revPBE predicts that cubic BaTiO3 (Pm-3m) (uniaxial strain ∥ [001]: +1%) has a calculated minimum direct band gap of 1.971 eV. In the lab, unstrained BaTiO3 (Pm-3m) shows a band gap of 3.41 eV (thermal gap from high-temperature equilibrium conductivity (above 600 C), conductivity minimum vs PO2). MACE-MPA-0 (machine-learned potential) gives PdNi7Ge4Si4 (Pm) (biaxially strained by +1.5% in the (001) plane) a V/N of 13.4 Å³ per atom.